Task: estimate the PBE0-D3(BJ)/SMD//B3LYP-D4 result for Si-N hydrolysis in Si(NHSiH3)2F-NHSiH3 (SiN cluster model, aqueous, ethylenediamine-assisted) (3 added explicit waters, c(etchant) = 1 mol/L, along the associative path) (remark: this method missed its lab check; the change with temperature is unreliable; ωB97M-V's Si-N barriers are far below those from measured etch rates).
Answer: log₁₀(k_TST/s⁻¹) per bond (80 °C, [etchant] = 1 M) 4.1

Task: estimate the ωB97M-V//r²SCAN+rVV10 result for the reaction O-H* + HfCl4 → O-HfCl3* + HCl at a full inhibitor layer of butyltrihydroxysilane (bound by Si(nBu)(OH)3 + H* → SiC4H11O2* + H2O; 2.8 per nm²), less one molecule per cell, on a-SiO2 (4.1 OH/nm²) (1.45 nm² surface unit cell) (remark: not checked against measurements; one patch of a glass that a learned potential made; the slab has a lower form; the top may be a constrained point on the way into the layer).
Answer: apparent activation energy relative to the separated reactants -1.08 eV, activation energy E_a referenced to the adsorbed state 0.68 eV and ΔE‡ shift of the TS level by the inhibitor (inhibited − uninhibited, best site on each) -0.37 eV

Task: estimate the PBE0-D3(BJ)//ωB97X-D3(BJ) result for the gas-phase dissociative ionization e⁻ + SnMe3(NHtBu) → SnMe3 + NHtBu⁺ (rearranged) + 2 e⁻ (remark: not checked against measurements).
Answer: thermodynamic threshold (T = 0 K) 7.86 eV

Task: estimate the DLPNO-CCSD(T)/CBS//B3LYP-D4 plus ωB97M-V/SMD solvation with no outer waters and a literature proton hydration energy result for the acid dissociation [Pd(NH3)2(H2O)2]²⁺ ⇌ [Pd(NH3)2(OH)(H2O)]⁺ + H⁺ in water (remark: the same calculation in ωB97M-V/SMD missed its lab check; the method's mean absolute error on like measurements is 4.4 log units).
Answer: pK_a at 25 °C 3.7